Computed values

MoW2S4Te2 [#8] | HSE06+D3 | average distance between S and its 3 nearest neighbours 2.399 Å